Calculated properties

When BaCa2P2 [P-3m1] is calculated with r2SCAN+rVV10, the shear modulus is 25 GPa and the Young's modulus is 63 GPa.
We ran r²SCAN on ScZr2N3 [C2/m] and found that its shear modulus is 171 GPa and its Young's modulus is 418 GPa.
We ran r²SCAN on Mn4N3 [P4/mmm] and found that its shear modulus is 95 GPa and its Young's modulus is 236 GPa.
When MnCo2Ga3 [P-3m1] is calculated with r²SCAN, the shear modulus is 51 GPa and the Young's modulus is 138 GPa.
When YTi2Ga4 [I4/mmm] is calculated with r²SCAN, the shear modulus is 62 GPa and the Young's modulus is 154 GPa.
When Pr2SnSi2Se8 [Cc] is calculated with r²SCAN, the shear modulus is 13 GPa and the Young's modulus is 33 GPa.
When LiCaSb [Pnma] is calculated with r2SCAN+rVV10, the shear modulus is 31 GPa and the Young's modulus is 73 GPa.
When HgZn3Te4 [Pmn21] is calculated with r²SCAN, the shear modulus is 21 GPa and the Young's modulus is 56 GPa.
When Fe5Ge2 [C2/m] is calculated with r²SCAN, the shear modulus is 55 GPa and the Young's modulus is 147 GPa.
When orthorhombic YFeO3 [Pnma] is calculated with r²SCAN, the shear modulus is 88 GPa and the Young's modulus is 229 GPa.
We ran r²SCAN on Gd3InO6 [R-3] and found that its shear modulus is 55 GPa and its Young's modulus is 147 GPa.
When CsLiSO3·2H2O [Cm] is calculated with r2SCAN+rVV10, the shear modulus is 11 GPa and the Young's modulus is 28 GPa.
When ZrTiC [R3m] is calculated with r²SCAN, the shear modulus is 76 GPa and the Young's modulus is 191 GPa.
When MgZnTe2 [Pmn21] is calculated with r2SCAN+rVV10, the shear modulus is 18 GPa and the Young's modulus is 47 GPa.
We ran r²SCAN on RuSi2 [Cmce] and found that its shear modulus is 123 GPa and its Young's modulus is 306 GPa.
When LiCaH3 [R-3c] is calculated with r²SCAN, the shear modulus is 42 GPa and the Young's modulus is 91 GPa.
When Y3HfN4 [C2/m] is calculated with r²SCAN, the shear modulus is 145.8 GPa and the Young's modulus is 350 GPa.
We ran r2SCAN+rVV10 on Hf3Te2 [I4/mmm] and found that its shear modulus is 38 GPa and its Young's modulus is 94 GPa.
When Ca3Pd4P4 [Immm] is calculated with r²SCAN, the shear modulus is 56 GPa and the Young's modulus is 143 GPa.
When Ni3(PO4)(P2O7) [P21/c] is calculated with r2SCAN+U, the shear modulus is 44 GPa and the Young's modulus is 107 GPa.
We ran r2SCAN+rVV10 on Ca4NH5 [R-3m] and found that its shear modulus is 36 GPa and its Young's modulus is 88 GPa.
We ran r²SCAN on La5Ti2O12 [C2/m] and found that its shear modulus is 51 GPa and its Young's modulus is 136 GPa.
We ran r²SCAN on ZrMo7 [Im-3m] and found that its shear modulus is 104 GPa and its Young's modulus is 273 GPa.
When Ni3B [Pnma] is calculated with r²SCAN, the shear modulus is 90 GPa and the Young's modulus is 240 GPa.